First-principles data

- trigonal Rh2NiGe3 (P-3m1): WC near-Fermi-level density of states (DOS, window half-width ≈ 0.2 eV) 0.530 states/eV per atom
- MnP-type molybdenum monoarsenide (Pnma), +1.5% uniaxial strain along [010]: DFT-HSE06 near-Fermi-level density of states (DOS, window half-width ≈ 0.2 eV) 0.358 states/eV per atom, strain energy per atom 2.327 meV per atom, σ_uniaxial (tensile > 0) 3.128 GPa
- tetragonal LaMg4Ba3 (P4/mmm): DFT-PBEsol near-Fermi-level density of states (DOS, window half-width ≈ 0.2 eV) 0.889 states/eV per atom
- cubic Pt3Mo (Pm-3m), +1.5% biaxial strain in the (001) plane: AM05 near-Fermi-level density of states (DOS, window half-width ≈ 0.2 eV) 1.233 states/eV per atom, degree of spin polarisation around E_F 10.28 %, maximum spin magnetic moment on a single atom 1.131 μB, strain energy per atom 6.671 meV per atom, ⟨σ_∥⟩ (tension positive) 4.853 GPa
- orthorhombic NiPtRhFe (Pmmm): DFT-PBEsol near-Fermi-level density of states (DOS, window half-width ≈ 0.2 eV) 0.819 states/eV per atom, ⟨v_F⟩ 3.348 10⁵ m/s, degree of spin polarisation around E_F 9.33 %, maximum spin magnetic moment on a single atom 2.989 μB
- tetragonal Pd4Nb3 (I4/mmm): SG4 near-Fermi-level density of states (DOS, window half-width ≈ 0.2 eV) 0.825 states/eV per atom
- tetragonal In4IrSc5 (P4/mmm), +1% biaxial strain in the (001) plane, other dimensions held: SCAN+rVV10 near-Fermi-level density of states (DOS, window half-width ≈ 0.2 eV) 0.743 states/eV per atom
- tetragonal ZnCu6Ni (P4/mmm), +1.5% biaxial strain in the (001) plane: DFT-PBEsol near-Fermi-level density of states (DOS, window half-width ≈ 0.2 eV) 0.348 states/eV per atom, strain energy per atom 1.514 meV per atom, ⟨σ_∥⟩ (tension positive) 1.754 GPa
- CoAgBi6 (R-3), on the lattice of CoAgSn6: DFT-HSE06 near-Fermi-level density of states (DOS, window half-width ≈ 0.2 eV) 0.469 states/eV per atom
- tetragonal Ir4Cu3 (I4/mmm): DFT-PBEsol near-Fermi-level density of states (DOS, window half-width ≈ 0.2 eV) 0.826 states/eV per atom
- TiTaIrRu5 (Pmm2): DFT (LDA) near-Fermi-level density of states (DOS, window half-width ≈ 0.2 eV) 1.162 states/eV per atom
- monoclinic CuLi8 (C2/m), on the lattice of Ag8Cu: DFT-PBEsol near-Fermi-level density of states (DOS, window half-width ≈ 0.2 eV) 0.430 states/eV per atom
- hexagonal Cu3YB2 (P6/mmm): DFT-PBEsol near-Fermi-level density of states (DOS, window half-width ≈ 0.2 eV) 0.551 states/eV per atom, Hill-averaged shear modulus G_H 77.47 GPa, E_VRH 200.8 GPa, second-order elastic constant C11 263.5 GPa, second-order elastic constant C12 90.69 GPa, second-order elastic constant C13 140.3 GPa
- monoclinic Mo2TaS4 (C2/m): DFT-HSE06 near-Fermi-level density of states (DOS, window half-width ≈ 0.2 eV) 0.155 states/eV per atom
- cubic Mo3Sb (Pm-3n), +1% biaxial strain in the (001) plane: DFT-r2SCAN near-Fermi-level density of states (DOS, window half-width ≈ 0.2 eV) 0.671 states/eV per atom, strain energy per atom 4.386 meV per atom, ⟨σ_∥⟩ (tension positive) 4.358 GPa
- Ni2Lu Laves phase (Fd-3m): AM05 near-Fermi-level density of states (DOS, window half-width ≈ 0.2 eV) 0.618 states/eV per atom
- 1T-vanadium(IV) sulfide: SCAN+rVV10 near-Fermi-level density of states (DOS, window half-width ≈ 0.2 eV) 0.723 states/eV per atom, ⟨v_F⟩ 3.147 10⁵ m/s
- TiNbPb2As2 (P4mm): DFT-PBEsol near-Fermi-level density of states (DOS, window half-width ≈ 0.2 eV) 0.442 states/eV per atom
- monoclinic PdNbTaSe6 (Cm): DFT-HSE06 near-Fermi-level density of states (DOS, window half-width ≈ 0.2 eV) 0.128 states/eV per atom
- tetragonal AlMn5Si4 (P4/mmm): OFR2 near-Fermi-level density of states (DOS, window half-width ≈ 0.2 eV) 0.492 states/eV per atom, maximum spin magnetic moment on a single atom 2.304 μB
- tetragonal Zn2Rh4HfCd (P4/mmm): LAK near-Fermi-level density of states (DOS, window half-width ≈ 0.2 eV) 0.339 states/eV per atom
- B2 LiAg, on the lattice of AgZn: DFT-PBEsol near-Fermi-level density of states (DOS, window half-width ≈ 0.2 eV) 0.298 states/eV per atom, ⟨v_F⟩ 10.14 10⁵ m/s
- tetragonal MoZr2Ge2 (P4/mbm), on the lattice of Zr2MoSi2: DFT-r2SCAN near-Fermi-level density of states (DOS, window half-width ≈ 0.2 eV) 0.299 states/eV per atom
- CeGa (Pm-3m): DFT-PBEsol (remark: doubtful) near-Fermi-level density of states (DOS, window half-width ≈ 0.2 eV) 3.977 states/eV per atom, degree of spin polarisation around E_F 66.74 %, ΔE (vs. Cmcm phase) -10.14 meV per atom